First-principles data

(110) NbLi$_3$O$_4$ surface in Pmn2$_1$, orthorhombic, 8.5 Å thin film by rev-vdW-DF2 → electron affinity χ 1.66 eV
(110) RhLiNa$_2$H$_6$ surface in Fm-3m, cubic, 7.6 Å thin film by MS-B86bl → VBM depth below vacuum 5.50 eV